compound & symmetry & case & functional & remark & result \\
\hline
an adatom of S on free-standing monolayer 1T-PtS2 & - & - & HSE06 & the defect holds the carrier little better than the perfect sheet does; such values missed their lab check & acceptor level (0/-) above E$_v$ 2.86 eV; acceptor level (0/-) below E$_c$ -0.17 eV; ε(0/-1) vs. vacuum -4.16 eV \\
wurtzite GaN:Hf with 6.25% cation-site substitution and 2.08% of cation sites vacant for charge compensation & - & stress-free, one quasi-random Ga44Hf3N48 cell & LDA & not checked against measurements & ε$_{11}$^S (static, ⊥ c) 10.19; ε$_{33}$^S (static) 11.54 \\
unimolecular decomposition FeOF$_2$⁻ → O + FeF$_2$⁻ in vacuum & - & - & ωB97M-V//ωB97X-D3(BJ) & not checked against measurements; unsure, as CCSD(T) disagrees; the double hybrid and the other functionals disagree & ΔE of dissociation at 0 K 4.19 eV \\
cuprite (dicopper oxide) & - & arsenic substitutional on copper (AsCu) & G₀W₀@r2SCAN + r2SCAN relaxation energies & spin-orbit coupling matters here, and is left out; a charge may not be stable; not converged with the cell's size; not checked against measurements & double acceptor level (-/2-) above E$_v$ 1.66 eV \\
carbon & Fd$\bar{3}$m, cubic & recoil event initiated on the carbon sublattice, bonded to 4 C, 184-atom cell at 0 K, kicked about 3° off [100], 52° from pointing at a bonded neighbour, on a line that passes 0.2 Å from the C atom 3.5 Å ahead, one trajectory after a recoil of 32.6 eV & r2SCAN molecular dynamics & - & time at which the potential energy reaches its maximum 29.1 fs; displacement of the primary knock-on atom from its lattice site at maximum potential energy 2.37 Å; minimum C–C distance reached in the cell 1.11 Å \\
tetragonal lead titanium oxide & P4mm, tetragonal & interstitial arsenic atom (As$_{i}$), with the pure elements as reservoirs & HSE06 & a lower state may be missing; an unsure finite-size correction; not checked against measurements & formation energy (charge +5, Fermi level at VBM) -3.38 eV \\
ZrO$_2$($\bar{1}$11) (monoclinic, clean surface) & - & Cl atom (bonded to Si, and to Zr of the surface) of intact adsorbed SiMe3Cl, coverage 0.75 per nm² & r2SCAN ΔSCF on r2SCAN+rVV10 geometries & its lab check passed, but had no case like this; at best metastable, as a reacted form is lower & BE(Cl 2p3/2) relative to E$_{vac}$ of the surface prior to adsorption (single-line experimental calibration) 205.31 eV \\
bare Cu(111) surface & - & reaction C4H10O3P* + H2O → BuPO3H2 + OH* at a full inhibitor layer of butylphosphonic acid (bound by BuPO3H2 → PC4H10O3* + ½ H2; 5.4 per nm²), 1.48 nm² cell & r2SCAN+rVV10 & this method missed its lab check on layers' densities and losses; includes a rearrangement of the surface; other bonds change too & activation energy from the adsorbed state 0.74 eV \\
W(NtBu)2(NMe2)2 adsorbed on bare Ir(111) & - & coverage 0.63 per nm², intact & vdW-DF2 & - & closest bonding distance of adsorbate W to surface Ir 2.72 Å \\
Si$_{0.5}$Ge$_{0.5}$(100)-2×1 with one H saturating the dangling bond of each dimer atom & - & etch step (*Ge)(*GeH)(*Si)Si(OH) + H2O(g) + H2O(g) → (*Ge)(*GeH)Si(OH)2 + *SiH + H2O(g) (H2O breaking the Si-Si back bond, with a second H2O as the proton's relay), at the Si that starts bonded to O at 1.66, Si at 2.36, Ge at 2.41 and Ge at 2.47 Å, whose 2.36 Å bond breaks, 1.22 nm² cell & RPBE//r2SCAN+rVV10 & not checked against measurements; one random arrangement of the alloy & energy change on co-adsorbing the two unreacted molecules (negative means bound) -0.21 eV; relative energy of the separated products (separated reactants = 0) 0.02 eV; overall reaction energy at the best site identified (reactants and products both separated) -0.03 eV; ΔE$_{rxn}$ from isolated reactants to adsorbed products (before desorption) 0.08 eV; energy required to desorb the volatile reaction product -0.06 eV \\
reduced-density amorphous InGaZnO$_4$ (ρ = 5.24 g cm⁻³) & - & Ga atom (neighbours O at 1.82, 1.84 and 1.86 Å; nearest metal Zn at 3.13 Å; 1.84 Å from the defect) with the most spin in its sphere at an O vacancy (charge +1; the missing O was bonded to 1 Ga and 2 Zn; nearest metals Ga at 1.8 Å, Zn at 2.0 Å, Zn at 2.2 Å, Zn at 3.0 Å and Ga at 3.6 Å) & LAK on r2SCAN geometries & a learned potential made the glass; this form is never the stable one in HSE06 & l = 0 component of the spin population in the atom's PAW augmentation sphere 0.069 electrons; α minus β p-electron population in the atom's PAW sphere 0.077 electrons; d-projected spin population within the atomic PAW sphere 0.010 electrons \\
gaseous MeSH & - & name: methanethiol & binary-encounter-Bethe (BEB) theory on Hartree-Fock orbitals with an ωB97M-V threshold & not checked against measurements & electron energy E$_{max}$ at peak ionization cross section 66 eV \\
pyridine adsorbed on α-quartz SiO2(0001) with 9.7 geminal silanols per nm² & - & coverage 0.70 per nm², intact & r2SCAN+rVV10 & - & shortest donor-H-to-acceptor distance in O-H···N hydrogen bonds from the surface 1.60 Å \\
reaction Al(CH3CH(CH2)CH3)2* → Al(CH3CH(CH2)CH3)* + CH3CH(CH2)CH3* on Al-terminated θ-CuAl2(001) & - & - & RPBE//rev-vdW-DF2 & this method puts whole depositions too far uphill & ΔE$_r$ (each adsorbed species calculated separately) -0.29 eV \\
gas-phase reaction TaCl3(OH)2 → TaCl3(OH) + OH & - & - & ωB97M-V//PBE0-D3(BJ) in PySCF & not checked against measurements & bond dissociation enthalpy at 298 K 429.2 kJ/mol \\
indium gallium oxide (amorphous, 1 In per 2 Ga) & - & O atom (bonded to 3 Ga; 2.56 Å from the defect) at interstitial H (charge +1; as a hydroxyl; nearest metals Ga at 2.5 Å, Ga at 2.5 Å, Ga at 2.7 Å, Ga at 3.3 Å and Ga at 3.5 Å) & r2SCAN & such values missed their lab check; a learned potential made the glass & ¹⁷O quadrupolar coupling constant C_Q 4.57 MHz; quadrupolar asymmetry parameter η$_Q$ 0.44 \\